First-principles data

## Al3InP4 in P-43m, No. 215, Cd incorporated on the Al sublattice (Cd_Al), atomically ordered alloy
DFT-r2SCAN results
distance between Cd and its nearest neighbor P in the 0 charge state: 2.51 Å
Cd dopant offset from the lattice site at q = 0: 0.11 Å
distance between Cd and its nearest neighbor P in the -1 charge state: 2.54 Å
Cd dopant offset from the lattice site at q = -1: 0.01 Å